Computed values

When In₂Pd₅Ti [I4/mmm, No. 139] is calculated with DFT-r2SCAN, the states at the Fermi level is 0.26 per eV per atom.

We ran DFT-r2SCAN on Ga₃Ni₁₂Fe [P4/mmm, No. 123] and found that its states at the Fermi level is 0.49 per eV per atom.